Simulation summary

Task: estimate the HSE result for a (001)-oriented LaGa3 surface (space group #12) (t_film = 20.8 Å).
Answer: work function 3.9 eV

Task: estimate the DFT-LDA result for the In_Hg defect in a sheet of mercuric iodide (1 of 8 replaced).
Answer: work function 5.0 eV